formula	space group	theory	result
monoclinic Nb2PdPt6 intermetallic	C2/m	r²SCAN	volume 15.6 Å³ per atom
rhombohedral Cs6PoO6	R-3	r²SCAN	volume 24.8 Å³ per atom
orthorhombic scandium indium silicide Sc6InSi2	Immm	r²SCAN	plasma frequency 1.59 eV; rms Fermi velocity 1.78 ×10⁵ m/s; resistivity times mean free path 39.3 ×10⁻¹⁶ Ω m²; lowest plasma frequency 1.42 eV; highest plasma frequency 1.88 eV; resistivity times mean free path along best axis 28.2 ×10⁻¹⁶ Ω m²
rhombohedral rubidium yttrium hafnium sulfide Rb4Y3HfS8	R-3m	r²SCAN+rVV10	states at Fermi level with spin-orbit coupling 0.30 per eV per atom; cohesive energy with spin-orbit coupling 4.97 eV/atom
monoclinic Pt2AgZn6 intermetallic	C2/m	r²SCAN	elastic constant (C46) 0.4 GPa
orthorhombic thallium rhodium protactinium sulfide TlRhPaS3	Cmcm	r²SCAN	unscreened plasma energy of free electrons 1.67 eV; least unscreened plasma energy over polarisations 0.21 eV; lowest plasmon 6.65 eV; interband onset 0.55 eV; sunlight absorbed by an opaque piece 65 %; daylight through a 10 nm film 51 %
monoclinic platinum vanadium sulfide PtV2S6	C2/m	r²SCAN+rVV10	permittivity at 633 nm (ε1) 11; permittivity at 633 nm (ε2) 9.7
cubic dysprosium antimonide Dy4Sb3	I-43d	r²SCAN+rVV10	permittivity at 633 nm (ε1) 2.3; permittivity at 633 nm (ε2) 11
monoclinic Ca4Pd2Ag5 intermetallic	P2/m	r²SCAN	elastic constant (C46) 1.9 GPa
monoclinic thallium thorium selenide Tl2ThSe3	C2/m	r²SCAN+rVV10	hole mass (at 9° from c) 0.61 m_e; hole mass (at 9° from the normal to the bc plane) 0.64 m_e; hole mass (along b) 0.69 m_e
Ba3Cu2Zn2Sb4	P-3m1	r²SCAN+rVV10	reflectance (450 nm) 39 %; reflectance (550 nm) 43 %; reflectance (633 nm) 48 %; reflectance (650 nm) 48 %
monoclinic Mg2PdGa intermetallic	P21/m	r²SCAN	resistivity times mean free path along worst axis 19.0 ×10⁻¹⁶ Ω m²
monoclinic barium strontium calcium oxide Ba3Sr2CaO6	C2/m	r²SCAN	r2SCAN gap without the coupling 2.97 eV
tetragonal La3Ni2P2N3	I4/mmm	r²SCAN	electrons per atom (filled shells, P 3p) 3.2; band centre from the Fermi level (filled shells, P 3p) -5.27 eV; electrons per atom (filled shells, N 2p) 4.0; band centre from the Fermi level (filled shells, N 2p) -3.37 eV
Li2Sr5Cl12	C2/m	r²SCAN+rVV10	electron mass (at 7° from c) 0.53 m_e; electron mass (across that direction) 0.46 m_e
Ag2Pb3Bi7Cu3S16	P21/m	r²SCAN	mean Bader charge (Ag) 0.43 e; mean Bader charge (Pb) 1.08 e; mean Bader charge (Bi) 1.33 e; mean Bader charge (Cu) 0.48 e; mean Bader charge (S) -0.93 e
orthorhombic potassium palladium platinum oxide K2PdPtO4	Amm2	r²SCAN	electrons per atom (filled shells, K 3p) 6.0; band centre from the valence band top (filled shells, K 3p) -12.81 eV; electrons per atom (filled shells, Pd 4d) 8.4; band centre from the valence band top (filled shells, Pd 4d) -2.41 eV; electrons per atom (filled shells, Pt 5d) 7.8; band centre from the valence band top (filled shells, Pt 5d) -3.25 eV
orthorhombic Mg3Ag2Ga2 intermetallic	Immm	r²SCAN	permittivity at 633 nm (ε1) -18; permittivity at 633 nm (ε2) 31
monoclinic Co5Pd intermetallic	C2/m	r²SCAN	elastic constant (C46) 1.9 GPa
monoclinic RbPb2IO6	P21/c	r²SCAN	field gradient Vzz (Rb) -7.68 ×10²¹ V/m²; field gradient's asymmetry (Rb) 0.73; quadrupole coupling size (Rb) 24.8 MHz; highest NQR line (Rb) 13.4 MHz; field gradient Vzz (Pb) 14.1 ×10²¹ V/m²; field gradient's asymmetry (Pb) 0.89
NaNb2O4(PO4)	P212121	r²SCAN	electron effective mass 1.80 electron masses
BaHg(SeO3)2	R-3	r²SCAN shifted to the HSE06 gap	onset of direct absorption at 1 per μm 4.20 eV; calculated onset above band gap 0.33 eV; onset of direct absorption at 10 per μm 4.95 eV; direct absorption at 589 nm 0.00 per μm; efficiency of an ideal solar cell 0.5 μm thick by direct absorption 0.0 %
monoclinic Tl2RuCl4F2	C2/m	r²SCAN+rVV10	electron effective mass 13.00 electron masses
triclinic K8Cr4UO18(NO3)2	P-1	r²SCAN	electron density of states mass 24 m_e; effective density of conduction states at 300 K 3e+21 per cm³; distance to the next conduction band 0.10 eV; hole density of states mass 26 m_e; effective density of valence states at 300 K 3.3e+21 per cm³; distance to the next valence band 0.00 eV